compound; symmetry; system; theory; result; lab value
ZrO2; P42/nmc; +2% uniaxial strain along [100]; HSE12; calculated smallest direct gap 6.204 eV; ZrO2 (tetragonal, P42/nmc): smallest direct gap 5.87 eV (film, nanostructure, 5 nm layers in Al2O3 nanolaminate, Al2O3 absorption subtracted, optical transmission and reflection)
tetragonal AgIn5S4Se4; P-42m; -; DFT (r2SCAN); "a 5.748 Å; c-axis lattice parameter 11.69 Å; crystallographic density Dx 4.842 g/cm^3; mean nearest-neighbour distance 2.536 Å"; -
tetragonal LuPd2Ge2; I4/mmm; -; DFT (PBEsol); room-temperature resistivity 26 uOhm cm; -
tetragonal Ru3Al2Si; P4/mmm; -; DFT (r2SCAN); "crystallographic density Dx 8.268 g/cm^3; mean nearest-neighbour distance 2.533 Å; a 2.949 Å; c-axis lattice parameter 8.897 Å; average Ru-site bond length (first coordination sphere) 2.686 Å"; -
tetragonal CuAg8; I4/mmm; -; GFN1-xTB (tight binding); wavenumber of the lowest-lying optical phonon at the Brillouin zone centre (negative if imaginary) 75.20 cm-1; -
monoclinic ordered Ga0.5Al0.5As0.75Sb0.25; C2; -2% biaxial strain in the (001) plane; HISS; calculated energy band gap 1.8 eV; -
tetragonal ordered Mg0.25Cd0.5Zn0.25Te; I-4; -; DFT (PBEsol); "second-order elastic constant C13 35.50 GPa; second-order elastic constant C33 55.01 GPa; second-order elastic constant C44 20.61 GPa; VRH Poisson's ratio 0.338; polycrystalline longitudinal elastic wave velocity vl 3.421 km/s; isotropic aggregate VS 1.692 km/s"; -
monoclinic Cu2CoCrO4; C2/m; +2.4% biaxial strain in the (001) plane; hybrid DFT (HSE06); maximum site-projected spin moment 2.851 μB; -